According to r2SCAN+U, Ru2VO5 (space group C2/c, monoclinic) has a formation energy of -1.57 eV atom⁻¹.
At the r2SCAN level, TiGaSn (space group Pmmm, orthorhombic) shows an atomic volume of 21.5 Å³/atom.
At the r2SCAN+U+rVV10 level, Mo2O2BrCl5 (space group Cm, monoclinic) shows a bulk modulus B of 17 GPa.
At the r2SCAN level, SrTiNb2N5 (space group Cmcm, orthorhombic) shows a formation energy of -1.35 eV atom⁻¹.
According to r2SCAN+U, Ni2WO4(O2) (space group Pc, monoclinic) has a max. atomic moment of 1.71 μB, a magnetisation μ0M of 0.00 T and an energy advantage of parallel spin alignment over the best alternative arrangement of -10.9 meV per magnetic atom.
According to r2SCAN, Al3BC3 (space group P63/mmc) has a mass per unit volume of 2.68 g/cc, a ΔE vs. competing phases of 6 meV atom⁻¹ and a cohesion energy of 5.91 eV atom⁻¹. In the lab, Al3BC3 (phase not stated) shows a density of 2.58 g/cm³ (ceramic).
At the r2SCAN level, GdPaO4 (space group R-3m, rhombohedral) shows a formation energy of -3.97 eV atom⁻¹.
According to r2SCAN+rVV10, IrMo3Te5 (space group P-1, triclinic) has a formation energy of -0.27 eV atom⁻¹.